DFT results

A substitutional Cu impurity at the Ca site in calciotantite (CaTa4O11) was studied in the study of a defect (r2SCAN, against HSE06's band edges), where its formation energy of the defect with the Fermi level at mid-gap, under growth conditions that favour it equals 0.95 eV.
Within the study of a defect (r2SCAN, against HSE06's band edges), a Li interstitial defect in bixbyite In2O3 is found to have a formation energy of the defect with the Fermi level at mid-gap, under growth conditions that favour it of -0.76 eV and an interstitial formation energy at mid-gap (elemental reference) of -2.40 eV.
A S interstitial defect in Zn2HfO4 [C2/m] was studied in the study of a defect (r2SCAN, against HSE06's band edges), where its formation energy of the defect with the Fermi level at mid-gap, under growth conditions that favour it equals 3.06 eV and its interstitial formation energy at mid-gap (elemental reference) equals 2.51 eV.
A Be interstitial defect in NaBaSn [Imm2] was studied in the study of a defect (r2SCAN, against HSE06's band edges), where its formation energy of the defect with the Fermi level at mid-gap, under growth conditions that favour it equals 0.72 eV and its interstitial formation energy at mid-gap (elemental reference) equals 0.72 eV.
Within the study of a defect (r2SCAN+rVV10, against HSE06's band edges, with one trapped carrier's self-interaction removed), a substitutional Cu impurity at the Zn site in CdZn4Te5 [P3m1] is found to have a formation energy of the defect with the Fermi level at mid-gap, under growth conditions that favour it of -0.28 eV.
Within the study of a defect (r2SCAN, against HSE06's band edges), interstitial N in In2Si2O7 [C2/m] is found to have a formation energy of the defect with the Fermi level at mid-gap, under growth conditions that favour it of 5.19 eV and an interstitial formation energy at mid-gap (elemental reference) of 4.16 eV.
Interstitial Mg in BiSb7Te12 [C2/m] was studied in the study of a defect (r2SCAN+rVV10, against HSE06's band edges), where its formation energy of the defect with the Fermi level at mid-gap, under growth conditions that favour it equals 1.23 eV and its interstitial formation energy at mid-gap (elemental reference) equals -0.60 eV.
A H interstitial defect in Ca3Ta2O8 [I41/a] was studied in the study of a defect (r2SCAN, against HSE06's band edges), where its formation energy of the defect with the Fermi level at mid-gap, under growth conditions that favour it equals 0.41 eV.
Mg on Er's site in RbErZnSe3 [Cmcm] was studied in the study of a defect (r2SCAN+rVV10, against HSE06's band edges, with one trapped carrier's self-interaction removed), where its formation energy of the defect with the Fermi level at mid-gap, under growth conditions that favour it equals -0.33 eV.
A substitutional Ni impurity at the Ga site in CuAu-ordered InGaP2 was studied in the study of a defect (r2SCAN, against HSE06's band edges), where its formation energy of the defect with the Fermi level at mid-gap, under growth conditions that favour it equals 1.37 eV.
Within the study of a defect (r2SCAN, against HSE06's band edges), a N interstitial defect in HfGe2O6 [C2/c] is found to have a formation energy of the defect with the Fermi level at mid-gap, under growth conditions that favour it of 5.05 eV and an interstitial formation energy at mid-gap (elemental reference) of 4.02 eV.
Within the study of a defect (r2SCAN, against HSE06's band edges), interstitial O in Y3AlO6 [Cmc21] is found to have a formation energy of the defect with the Fermi level at mid-gap, under growth conditions that favour it of 1.06 eV and an interstitial formation energy at mid-gap (elemental reference) of -0.04 eV.
A substitutional Ag impurity at the Cd site in Cd4SeS3 [Pmn21] was studied in the study of a defect (r2SCAN+rVV10, against HSE06's band edges, with one trapped carrier's self-interaction removed), where its formation energy of the defect with the Fermi level at mid-gap, under growth conditions that favour it equals 0.75 eV.
A H interstitial defect in sulphotsumoite (Bi3Te2S) was studied in the study of a defect (r2SCAN+rVV10, against HSE06's band edges), where its formation energy of the defect with the Fermi level at mid-gap, under growth conditions that favour it equals 0.86 eV.
A H interstitial defect in Ba3In2P4 [C2/c] was studied in the study of a defect (r2SCAN+rVV10, against HSE06's band edges), where its formation energy of the defect with the Fermi level at mid-gap, under growth conditions that favour it equals 0.93 eV.
Within the study of a defect (r2SCAN, against HSE06's band edges), a Fe interstitial defect in Cu2HgGeSe2S2 [C2] is found to have a formation energy of the defect with the Fermi level at mid-gap, under growth conditions that favour it of 1.63 eV.
Sn on In's site in InAsS4 [I-4] was studied in the study of a defect (r2SCAN+rVV10, against HSE06's band edges), where its formation energy of the defect with the Fermi level at mid-gap, under growth conditions that favour it equals 0.56 eV.
A substitutional Fe impurity at the As site in TlAgPbAs2S5 [P-1] was studied in the study of a defect (r2SCAN+rVV10, against HSE06's band edges), where its formation energy of the defect with the Fermi level at mid-gap, under growth conditions that favour it equals 1.23 eV.
Within the study of a defect (r2SCAN, against HSE06's band edges), an Al interstitial defect in X2-Y2SiO5 [C2/c] is found to have a formation energy of the defect with the Fermi level at mid-gap, under growth conditions that favour it of 0.98 eV and an interstitial formation energy at mid-gap (elemental reference) of -0.12 eV.
A substitutional Ag impurity at the Hg site in HgZn3Se4 [Pmn21] was studied in the study of a defect (r2SCAN+rVV10, against HSE06's band edges), where its formation energy of the defect with the Fermi level at mid-gap, under growth conditions that favour it equals 0.24 eV and its defect formation energy at mid-gap on the lowest-energy site under the most favorable growth conditions equals 0.24 eV.
Within the study of a defect (r2SCAN+rVV10, against HSE06's band edges), Re on Mo's site in MoS2 [P63/mmc] is found to have a formation energy of the defect with the Fermi level at mid-gap, under growth conditions that favour it of 0.72 eV.
Within the study of a defect (r2SCAN, against HSE06's band edges), a Ni interstitial defect in CuGaOS [P21/c] is found to have a formation energy of the defect with the Fermi level at mid-gap, under growth conditions that favour it of 1.49 eV and an interstitial formation energy at mid-gap (elemental reference) of 1.18 eV.
A substitutional vanadium impurity at the Ge site in GeSiO4 [P3121] was studied in the study of a defect (r2SCAN, against HSE06's band edges), where its formation energy of the defect with the Fermi level at mid-gap, under growth conditions that favour it equals 0.50 eV.
Co on Ge's site in Ge3Si [P-4m2] was studied in the study of a defect (r2SCAN, against HSE06's band edges), where its formation energy of the defect with the Fermi level at mid-gap, under growth conditions that favour it equals 2.64 eV and its defect formation energy at mid-gap on the lowest-energy site under the most favorable growth conditions equals 2.64 eV.